First-principles data

PBE gives a (0 1 0)-oriented surface of disilicon dinitride oxide (Si2N2O) [Cmc2_1] (slab thickness = 5.5 Å) (remark: doubtful: it includes the strain energy of another functional's geometry) a surface energy of 2.0 J/m2. BLYP predicts that InPd [Pm-3m] has a density of states within about 0.2 eV of the Fermi level of 0.369 states/eV per atom and a mean Fermi velocity of 9.939 10⁵ m/s. r²SCAN gives N incorporated on the O sublattice (site 1 of 2) in AsClO4Y4 [P2/m] (25% N doping) a lattice constant a of 6.674 Å, a lattice constant b of 3.749 Å, a lattice constant c of 7.079 Å, a mean distance from the doped site to its 4 nearest neighbours of 2.246 Å and a change in volume per atom of 2.938 %. PBE gives a (11-20)-oriented surface of Ge2SeSnTe2 [P3m1] (slab thickness = 6.4 Å) (remark: doubtful: the cell's symmetry or starting geometry may have kept it from a lower structure) an ionization energy of 4.8 eV.